Computed values

formula; space group; system; theory; remark; result
TiZn2Sb; P4/mmm; -; DFT (PBEsol); -; enthalpy of formation -0.13 eV/atom
Zn5In2S8; I-4m2; -; PET-OMat-S (machine-learned potential); without LO-TO splitting; highest optical phonon frequency at Γ 325 cm⁻¹
Al4CaMg; F-43m, No. 216; -; WC; -; density of states N(E) averaged over approximately EF ± 0.2 eV 0.443 states/eV per atom
MoO8SiY2; I-4, No. 82; -; r2SCAN+D3(BJ)-ATM; -; "lowest zone-center optical phonon frequency (negative if imaginary) 91.73 cm⁻¹; average electronic part of the relative permittivity 4.307; isotropically averaged refractive index n(λ → ∞) 2.075; optical anisotropy Δn (ne − no) -0.086"
As4BeSi2Zn; I-42m, No. 121; -; r2SCAN meta-GGA; without LO-TO splitting; highest optical phonon frequency at Γ 526 cm⁻¹
LaLuO8V2; I-4m2, No. 119; -0.5% biaxial strain parallel to (001); r2SCAN meta-GGA; without LO-TO splitting; highest optical phonon frequency at Γ 922 cm⁻¹
wurtzite magnesium telluride; -; (0001) biaxial strain, ε∥ = +1.5%, ε⊥ = 0; WC; -; lowest zone-center optical phonon frequency (negative if imaginary) 38.72 cm⁻¹
Sr6ZrO8; Fm-3m; +4.5% uniaxial strain along [111]; r2SCAN meta-GGA; -; "lowest zone-center optical phonon frequency (negative if imaginary) 57.76 cm⁻¹; average electronic part of the relative permittivity 3.382; isotropically averaged refractive index n(λ → ∞) 1.839; optical anisotropy Δn (ne − no) 0.021"
LiNaO4S; I-4, No. 82; -; r2SCAN+D3(BJ); -; enthalpy of formation -2.03 eV/atom
SnNbAsO6; P312; -; DFT (PBEsol); -; enthalpy of formation -1.81 eV/atom
Y3Ir2Zn; P4/mmm; -; MACE-MPA-0 (machine-learned potential); doubtful: the cell is unstable against strain in DFT; compression modulus 102 GPa
IrMgPtSc; P4mm, No. 99; -; DFT (PBEsol); without LO-TO splitting; highest optical phonon frequency at Γ 364 cm⁻¹